Formula; Symmetry; Case; Theory; Remark; Result; experiment
ZrV₂N₃; R32; -; DFT (r2SCAN); -; "crystallographic density D_x 6.729 g/cm3; mean NN distance 2.089 angstrom; unit cell dimension a 5.024 angstrom; c-axis lattice parameter 15.92 angstrom; ⟨d_NN⟩ (V site, 6-fold coordination) 2.100 angstrom"; -
Y3Sc3CuSi2; P-62m; -; DFT (PBEsol); -; "crystallographic density D_x 4.420 g/cm3; mean NN distance 2.854 angstrom; unit cell dimension a 7.396 angstrom; c-axis lattice parameter 4.135 angstrom; ⟨d_NN⟩ (Cu site, 9-fold coordination) 2.862 angstrom"; -
Pb₂Si₃Ge₅; R3m; -; DFT (r2SCAN); -; "crystallographic density D_x 5.689 g/cm3; mean NN distance 2.461 angstrom; unit cell dimension a 4.121 angstrom; c-axis lattice parameter 51.30 angstrom; ⟨d_NN⟩ (Pb site, 4-fold coordination) 2.660 angstrom"; -
Cd₂MgHg₂ZnS₆; Cm; -; hybrid DFT (HSE06); -; "crystallographic density D_x 5.198 g/cm3; mean NN distance 2.461 angstrom; unit cell dimension a 15.12 angstrom; b-axis lattice constant 4.091 angstrom; c-axis lattice parameter 9.721 angstrom; lattice angle β of the conventional cell 105.3 °"; -
BaSr₂CaSe₄; Cmmm; -; hybrid DFT (HSE06); -; "crystallographic density D_x 4.480 g/cm3; mean NN distance 3.088 angstrom; unit cell dimension a 8.890 angstrom; b-axis lattice constant 12.56 angstrom; c-axis lattice parameter 4.438 angstrom; mean bond length at the Ba site for 6-fold coordination 3.249 angstrom"; -
MgLaAg₂Zn₂; P3̄m1; -; DFT (r2SCAN); -; "crystallographic density D_x 6.744 g/cm3; mean NN distance 2.791 angstrom; unit cell dimension a 4.533 angstrom; c-axis lattice parameter 7.054 angstrom; ⟨d_NN⟩ (Ag site, 10-fold coordination) 2.973 angstrom"; -
InAl3P4; Pmm2; -; DFT (r2SCAN); -; "crystallographic density D_x 3.056 g/cm3; mean NN distance 2.390 angstrom; unit cell dimension a 3.942 angstrom; b-axis lattice constant 7.898 angstrom; c-axis lattice parameter 5.579 angstrom; mean bond length at the Al site for 4-fold coordination 2.380 angstrom"; -
Li2AgAuZrS4; I222; -; DFT (r2SCAN); -; "crystallographic density D_x 4.484 g/cm3; mean NN distance 2.469 angstrom; unit cell dimension a 5.934 angstrom; b-axis lattice constant 6.067 angstrom; c-axis lattice parameter 11.07 angstrom; ⟨d_NN⟩ (Zr site, 4-fold coordination) 2.421 angstrom"; -
PbBr₂; P4₂/mnm; -; hybrid DFT (HSE06); -; "crystallographic density D_x 5.221 g/cm3; mean NN distance 3.043 angstrom; unit cell dimension a 7.126 angstrom; c-axis lattice parameter 4.597 angstrom; ⟨d_NN⟩ (Pb site, 6-fold coordination) 3.044 angstrom"; PbBr2 (Pnma): density 6.66 g/cm³
CeNiO₃; R3̄c; -; DFT (PBEsol); -; "crystallographic density D_x 7.627 g/cm3; mean NN distance 2.007 angstrom; unit cell dimension a 5.444 angstrom; c-axis lattice parameter 12.56 angstrom; mean bond length at the Ce site for 9-fold coordination 2.523 angstrom"; -
Si₃C; P3m1; at 20 GPa; DFT (r2SCAN); doubtful: the cell's symmetry or starting geometry may have kept it from a lower structure; "crystallographic density D_x 3.387 g/cm3; mean NN distance 1.927 angstrom; minimum distance from Si to its nearest neighbors 1.784 angstrom; maximum first-shell bond length around silicon 2.460 angstrom; ΔV/V -19.82 %"; -
TaNb3Au; Cmmm; -; DFT (r2SCAN); -; "crystallographic density D_x 12.25 g/cm3; mean NN distance 2.810 angstrom; unit cell dimension a 4.427 angstrom; b-axis lattice constant 23.23 angstrom; c-axis lattice parameter 3.461 angstrom; mean bond length at the Ta site for 14-fold coordination 3.050 angstrom"; -